At the PBEsol level, Ba7In3O2 (Cmmm) shows a density of states within about 0.4 eV of the Fermi level of 0.619 states/eV per atom, a shear modulus (Hill average) of 19.26 GPa, a Young's modulus (Hill average) of 48.62 GPa, a Poisson's ratio (Hill average) of 0.262, a longitudinal speed of sound in a polycrystal of 3.208 km/s and a transverse speed of sound in a polycrystal of 1.821 km/s.

At the r2SCAN level, AlBPSb (Pm) ((001) in-plane biaxial strain of -3%, no out-of-plane cell relaxation) shows a reflectance at 589 nm of 32.76 %, a refractive index at 589 nm of 3.651, an extinction coefficient at 589 nm of 0.296, a refractive index at 193 nm of 1.636 and an extinction coefficient at 193 nm of 2.899.

According to OFR2, Mg3TeSe2 (Immm) (biaxially strained by -2% in the (010) plane) has a calculated smallest direct gap of 1.274 eV.

At the HSE06 level, Ca2MoO5 (C2) shows a calculated smallest direct gap of 4.565 eV.